First-principles data

Compound  Space group  System  Functional  CBM depth below vacuum [eV]
Al2PAs  R3m  (11-20) surface, 9.9 Å film  PW91  4.67